We ran DFT-r2SCAN on a (100)-oriented surface of ErTiSi (space group P4/nmm) (top layer ErTiSi, then ErTiSi) and found that its vertical relaxation of surface erbium (negative towards the centre of the slab) is -0.04 angstrom, its vertical relaxation of surface titanium (negative towards the centre of the slab) is -0.08 angstrom and its vertical relaxation of surface silicon (negative towards the centre of the slab) is -0.16 angstrom.